First-principles data

crystal  space group  case  method  remark  integrated p spin density inside the atomic PAW sphere [electrons]
boron nitride  F-43m  Si–H defect pair (Si_{B}–H_{i}), charge +1, spin 1/2, about C3v symmetry, nucleus: N with 3 B at 1.56 to 1.59 Å and 1 Si at 1.70 Å, 1.97 Å from the atom with the most spin, mean of 3 alike  hybrid DFT (HSE06)  this charge is never the stable one  0.037